DFT results

formula  system  theory  remark  thermochemical reaction threshold ΔE(0 K) [eV]
the gas-phase dissociative electron attachment e⁻ + GaCl(OEt) → GaCl + OEt⁻  -  B2GP-PLYP-D3(BJ)//ωB97X-D3(BJ)  not checked against measurements  -0.07
the gas-phase ion-pair formation e⁻ + GaClBr → GaBr⁺ + Cl⁻ + e⁻  -  CCSD(T)//ωB97X-D3(BJ)  not checked against measurements  8.12
gas-phase DEA reaction C2H3F + e⁻ → C2H3⁻ + F  parent molecule: fluoroethylene  CCSD(T)//ωB97X-D3(BJ)  not checked against measurements  4.61
gas-phase electron-impact dissociative ionization RuBr(CO)2 + e⁻ → CO⁺ + RuBr(CO) + 2e⁻  -  B2GP-PLYP-D3(BJ)//ωB97X-D3(BJ)  not checked against measurements; a ground state's spin is unsure  16.39